When HfO4Ti (space group Cm, no. 8) is calculated with DFT (PBE), the ΔE relative to the C2/m ordered structure (25% unlike pairs) is -8.577 meV/atom.